First-principles data

When Au₆Y₄SiGe in Fmm2 is calculated with PBEsol (remark: doubtful: the cell and its end members may not have kept one structure), the mixing enthalpy with respect to Pmm2 Y₂Au₃Ge and Pmm2 Y₂Au₃Si is -0.633 meV per atom.